Compound	Symmetry	System	Functional	Remark	Result
bixbyite In2O3	Ia-3	Tc on In's site, in its lowest form at each charge	hybrid DFT (HSE06)	not checked against measurements	relaxation volume for q = +2, EF at the VBM -3.9 Å3; defect relaxation volume in charge state +2 at EF = E_CBM 8.0 Å3
beta-silicon nitride	-	P(Si), lowest-energy structure taken separately for each charge	hybrid DFT (HSE06)	not checked against measurements	relaxation volume for q = +1, EF at the VBM -3.1 Å3; defect relaxation volume in charge state +1 at EF = E_CBM -0.9 Å3; biaxial strain coefficient of the formation energy ((001) plane, tensile strain positive) in charge state +1, Fermi energy at the valence-band maximum 60 meV/%; strain derivative of the defect formation energy for uniaxial stress along [100] (tensile strain positive), charge state +1, EF at the VBM, minimum over defect orientations 7 meV/%; maximum strain derivative of the defect formation energy over orientations, uniaxial tension along [100], charge state +1, Fermi level at the VBM 24 meV/%
cubic diamond (carbon)	-	Nᵢ, lowest-energy state along the hop path	hybrid DFT (HSE06)	the same calculation in r2SCAN missed its lab check	Ω_rel at q = 0 9.7 Å3
gallium arsenide	F4̄3m	Sc substituting for Ga at an intrinsic stacking fault (ISF) on (111), defect charge of 0	r²SCAN (VASP)	-	relaxation volume Ω_rel in the bulk-like region distant from the fault 11.9 Å3
silicon carbide	P6₃mc	one Se atom replacing one Si atom at the (3,1)-type single Shockley SF on (0001), 4H polytype, Zhdanov stacking sequence running towards the silicon face, in the 0 charge state	r²SCAN (VASP)	-	relaxation volume Ω_rel in the bulk-like region distant from the fault 8.8 Å3
HfZrO4	Pc	vacancy of Hf next to a vacancy of O, an ordered alloy, in its lowest form at each charge	hybrid DFT (HSE06)	not checked against measurements	relaxation volume for q = -2, EF at the VBM 6.0 Å3; defect relaxation volume in charge state -2 at EF = E_CBM 2.5 Å3; biaxial strain coefficient of the formation energy ((001) plane, tensile strain positive) in charge state -2, Fermi energy at the valence-band maximum -9 meV/%; slope of defect formation energy vs. tensile strain, uniaxial stress along [100], charge -2, Fermi level at the valence band edge 25 meV/%
zirconium disilicide	Cmcm	Ni(Si), 4c Si position, closest atom Si at 2.39 Å	DFT (r2SCAN)	-	ΔV_rel, 216-site supercell -0.9 Å3; distance from the point-defect atom to the closest silicon atom 2.21 Å; off-center displacement of the Ni defect atom 0.06 Å; Bader charge on the Ni point-defect atom -1.05 e
WC-type tantalum nitride	-	F(N)	DFT (PBEsol)	not checked against measurements	relaxation volume 3.2 Å3; biaxial strain coefficient of the formation energy, (001) plane, tensile strain positive -46 meV/%; dE_f/dε (uniaxial stress ∥ [100], tensile ε > 0) -16 meV/%
gallium nitride	-	O(N)–Ge(Ga) complex, lowest-energy structure taken separately for each charge	hybrid DFT (HSE06)	the pair may not be bound; not checked against measurements	relaxation volume for q = +2, EF at the VBM 1.3 Å3; defect relaxation volume in charge state +2 at EF = E_CBM 13.5 Å3; biaxial strain coefficient of the formation energy ((001) plane, tensile strain positive) in charge state +2, Fermi energy at the valence-band maximum -79 meV/%; slope of defect formation energy vs. tensile strain, uniaxial stress along [100], charge +2, Fermi level at the valence band edge -27 meV/%
IGZO	P2/m	V(In)–Li(Zn) complex, cations ordered, energetically most favourable configuration at each charge	DD-r²SCAN	the pair may not be bound; not checked against measurements	relaxation volume for q = -3, EF at the VBM -0.9 Å3; defect relaxation volume in charge state -3 at EF = E_CBM -12.0 Å3
Ru2Al3	I4/mmm	Cl trapped at a vacancy of Al, the lowest of the inequivalent Al sites, Cl next to 4 Ru and 5 Al	DFT (r2SCAN)	rough, from a coarse k-mesh	relaxation volume 2.6 Å3
diamond cubic Si	Fd-3m	Al on Si's site next to B on Si's site, in its lowest form at each charge	DFT (r2SCAN)	the pair may not be bound	relaxation volume for q = -2, EF at the VBM -13.0 Å3; defect relaxation volume in charge state -2 at EF = E_CBM -7.3 Å3; biaxial strain coefficient of the formation energy ((001) plane, tensile strain positive) in charge state -2, Fermi energy at the valence-band maximum 99 meV/%; strain derivative of the defect formation energy for uniaxial stress along [110] (tensile strain positive), charge state -2, EF at the VBM, minimum over defect orientations 44 meV/%; maximum strain derivative of the defect formation energy over orientations, uniaxial tension along [110], charge state -2, Fermi level at the VBM 49 meV/%